1. In<sub>7</sub>Pt<sub>4</sub>Sr<sub>3</sub> [C2/m, no. 12]: r2SCAN cell volume per atom 23.6 A^3/atom
2. Pa<sub>3</sub>ScRb<sub>4</sub>Te<sub>8</sub> [R-3m, no. 166]: r2SCAN+rVV10 cell volume per atom 36.3 A^3/atom
3. CrCe<sub>3</sub>Na<sub>3</sub>O<sub>8</sub> [R-3m, no. 166]: r2SCAN+U cell volume per atom 14.9 A^3/atom
4. Ga<sub>9</sub>InAg<sub>3</sub> [C2/m, no. 12]: r2SCAN cell volume per atom 19.3 A^3/atom
5. Ca2Au7Ga2 [C2/m]: r2SCAN cell volume per atom 20.6 A^3/atom
6. Sr2MgBr6 [P21/c]: r2SCAN+rVV10 cell volume per atom 29.4 A^3/atom
7. Pu<sub>3</sub>RbCs<sub>2</sub>F<sub>12</sub> [R-3m, no. 166]: r2SCAN cell volume per atom 24.0 A^3/atom
8. FeMoP<sub>2</sub> [P6<sub>3</sub>/mmc, no. 194]: r2SCAN cell volume per atom 13.4 A^3/atom
9. MnCuNaCl<sub>5</sub> [C2/c, no. 15]: r2SCAN+U+rVV10 cell volume per atom 24.9 A^3/atom
10. MoY<sub>2</sub>Ba<sub>3</sub>O<sub>9</sub> [P-3m1, no. 164]: r2SCAN cell volume per atom 15.5 A^3/atom
11. SnV5(PO4)6 [P1]: r2SCAN+U cell volume per atom 12.2 A^3/atom
12. SnPuTl<sub>2</sub>S<sub>4</sub> [P2/m, no. 10]: r2SCAN+rVV10 cell volume per atom 26.3 A^3/atom